formula & space group & system & theory & Debye temperature (elastic) [K] \\
\hline
SrZnSi & P-6m2 & lattice parameters set to LaZnSi values & DFT-r2SCAN & 382.3 \\
V2Ru & I4/mmm & - & DFT-PBEsol & 515.4 \\
Y2ScZn6Al6 & Fmmm & - & DFT-r2SCAN & 436.0 \\
AuPd4In & Cmmm & - & DFT-r2SCAN & 246.0 \\